First-principles data

| Formula | System | Method | Remark | ns(defect) − ns(no defect) within the same atom's sphere |
|---|---|---|---|---|
| amorphous multicomponent oxide with In, Ga and Zn cations in a mole ratio of 1:4:1 | In atom (with a share of the trapped electrons; neighbours O at 2.23, 2.24, 2.28, 2.36 and 2.45 Å; nearest metal Zn at 2.61 Å; 3.31 Å from the defect) at interstitial H (charge -1; as a hydroxyl; nearest metals Ga at 2.3 Å, Ga at 2.5 Å, Ga at 2.5 Å, Ga at 2.9 Å and In at 3.3 Å) | DFT-r2SCAN | a learned potential made the glass; metals trap two of the electrons, and in HSE06 such forms are almost never as stable as charge +1; includes a lasting rearrangement of the glass | 0.15 |
| gallium zinc oxide (amorphous, 1 Ga per 2 Zn) | Zn atom (with a share of the trapped electrons; neighbours O at 1.94, 2.00 and 2.09 Å; nearest metal Ga at 2.40 Å; 4.02 Å from the defect) at interstitial H (charge -1; as a hydroxyl; nearest metals Zn at 2.2 Å, Zn at 2.4 Å, Zn at 2.5 Å, Zn at 2.6 Å and Zn at 2.7 Å) | DFT-r2SCAN | a learned potential made the glass; metals trap two of the electrons, and in HSE06 such forms are almost never as stable as charge +1; includes a lasting rearrangement of the glass | 0.11 |
| amorphous In-Zn oxide (In:Zn = 2:1) | Zn atom (with a share of the trapped electrons; neighbours O at 1.90, 2.07 and 2.13 Å; nearest metal In at 2.56 Å; 3.78 Å from the defect) at interstitial H (charge -1; as a hydroxyl; nearest metals Zn at 2.5 Å, Zn at 2.7 Å, In at 2.7 Å, In at 3.0 Å and In at 3.0 Å) | DFT-r2SCAN | a learned potential made the glass; the structure isn't a minimum in HSE06; it may ionize in a larger cell; metals trap two of the electrons, and in HSE06 such forms are almost never as stable as charge +1; includes a lasting rearrangement of the glass | 0.10 |
| amorphous In-Ga-Zn oxide (In:Ga:Zn = 3:2:1) | In atom (with a share of the trapped electrons; neighbours O at 2.05, 2.09 and 2.23 Å; nearest metal Ga at 2.62 Å; 2.1 Å from the defect) at an O vacancy holding one H (charge -1; as H on metal; the missing O was bonded to 2 In, 1 Ga and 1 Zn; nearest metals Ga at 2.1 Å, In at 2.1 Å, Zn at 2.5 Å, In at 2.5 Å and In at 3.6 Å) | DFT-r2SCAN | a learned potential made the glass; metals trap two of the electrons, and in HSE06 such forms are almost never as stable as charge +1; includes a lasting rearrangement of the glass | 0.14 |
| indium gallium oxide (amorphous, 2 In per 1 Ga) | In atom (with a share of the trapped electrons; neighbours O at 2.12, 2.19, 2.20 and 2.27 Å; nearest metal In at 2.77 Å; 3.79 Å from the defect) at interstitial H (charge -1; as a hydroxyl; nearest metals In at 2.4 Å, In at 2.5 Å, In at 2.5 Å, In at 2.6 Å and Ga at 3.0 Å) | DFT-r2SCAN | a learned potential made the glass; metals trap two of the electrons, and in HSE06 such forms are almost never as stable as charge +1; includes a lasting rearrangement of the glass | 0.15 |
| amorphous Ga-Zn oxide (Ga:Zn = 1:1) | Zn atom (with a share of the trapped electrons; neighbours O at 1.92, 2.06 and 2.10 Å; nearest metal Zn at 2.40 Å; 2.42 Å from the defect) at an O vacancy holding one H (charge -1; as H on metal; the missing O was bonded to 2 Ga and 2 Zn; nearest metals Ga at 1.7 Å, Zn at 2.1 Å, Ga at 2.3 Å, Zn at 2.4 Å and Zn at 2.8 Å) | DFT-r2SCAN | a learned potential made the glass; it may ionize in a larger cell; metals trap two of the electrons | 0.09 |
| amorphous multicomponent oxide with In, Ga and Zn cations in a mole ratio of 2:1:2 | Zn atom (with a share of the trapped electrons; neighbours O at 2.05, 2.07 and 2.13 Å; nearest metal Ga at 2.46 Å; 1.16 Å from the defect) at an O vacancy (charge 0; the missing O was bonded to 1 Ga and 3 Zn; nearest metals Zn at 1.2 Å, Ga at 1.9 Å, Zn at 2.3 Å, Zn at 2.6 Å and Zn at 3.6 Å) | DFT-r2SCAN | a learned potential made the glass | 0.12 |